gas-phase reaction Cu(acac)(NCMe) → Cu(acac) + MeCN, NCMe: acetonitrile, acac: acetylacetonato by a collision-limit estimate on ωB97M(2)//PBE0-D3(BJ) (remark: not checked against measurements) -> log10 of an upper bound on the high-pressure rate constant in s⁻¹ at 200 °C 2.8